Simulation summary

formula, space group, system, functional, remark, result
elemental silicon, "Fd3̄m, cubic", "interstitial Hf at the perfect screw dislocation, Burgers vector 1/2⟨110⟩, line along ⟨110⟩, core structure: glide set, reconstructed with a double period, one defect per 15.4 Å of line", r2SCAN, this method missed its lab check, "dislocation binding energy for a Fermi level 0.21 eV above the valence band maximum, positive if attractive 1.54 eV; dislocation binding energy for a Fermi level 0.57 eV above the valence band maximum, positive if attractive 1.90 eV"
a-InGaZnO (In:Ga:Zn = 2:1:3) with one O atom replaced by F, -, "q = +1, F present as a fluoride ion with F–Zn 2.04 Å, F–Zn 2.12 Å, F–In 2.19 Å", r2SCAN, a learned potential made the glass, "highest local vibrational mode frequency of the defect (harmonic, frozen host) 370 1/cm; Bader partial charge on that fluorine -0.80 e"
copper, "Fm3̄m, cubic", "gallium as a solute on the (111) face, substitutional Ga on an edge Cu site of the {100}-microfaceted (A) step of unreconstructed (557), terrace width 12.4 Å, Ga spacing 7.6 Å along the step", PBEsol, -, vertical distance above the unrelaxed step edge -0.02 Å; lateral distance from the unrelaxed step edge (positive towards the lower terrace) -0.08 Å; nearest Ga–Cu separation 2.51 Å
As-dimer-terminated GaAs(100)-(2×2) with one H per dimer, -, "etch step *Ga + *AsH + HF(g) + H2O(g) → *Ga-F + *AsH-H + H2O(g) (HF splitting its H-F bond over Ga and AsH, with H2O as the proton's relay), surface area of 1.28 nm² per cell", ωB97M-V//r2SCAN+rVV10, not checked against measurements, "intrinsic activation energy (relative to the adsorbed reactant) 1.22 eV; transition state energy with respect to the separated reactants 0.35 eV; Ea,rev (from the adsorbed products) 0.75 eV"
(111) surface of germanium with every outermost atom terminated by a single hydrogen atom, -, "etch step (*Ge)SiH2(OH) + HF(g) + H2O(g) → *GeH + H2O(g) + SiH2F(OH)(g) (HF breaking the last Si-Ge back bond, with H2O as the proton's relay), simulation cell of 1.25 nm²", rev-vdW-DF2//r2SCAN+rVV10, r2SCAN+rVV10 missed its lab check on barriers, energy barrier from the adsorbed reactants to the transition state 0.90 eV; TS energy relative to isolated reactants -0.02 eV; reverse barrier height measured from the adsorbed product state 1.37 eV
a 5-atom Pt cluster on β-Si3N4(10-10) with 4.5 NH2 and 4.5 NH per nm², -, "lowest form found, unreacted with the surface", PBEsol, the same calculation in r2SCAN+rVV10 missed its lab check; may include a change of the surface itself; a lower flat form between the capping groups may have been missed; the flat form isn't level, ΔE per atom relative to bulk metal 1.88 eV; dissociation energy into adsorbed 3-atom and 2-atom clusters 2.46 eV
"α-quartz SiO2(10-10) with 7.6 vicinal silanols per nm², after adsorbing 6.1 HF per nm²", -, "removal of one surface atom as SiF4(g), surface area of 1.31 nm² per cell", r2SCAN+rVV10, not checked against measurements; an upper bound, "lowest removal energy found among the sites, with any ligands supplied by the surface 2.69 eV"
titanium monoaluminide, "P4/mmm, tetragonal", "chlorine trapped by the aluminum vacancy, Cl with 4 Ti and 4 Al neighbors", r2SCAN, "run without spin, though r2SCAN would give the crystal moments; rough, from a coarse k-mesh", V_rel 6.8 Å³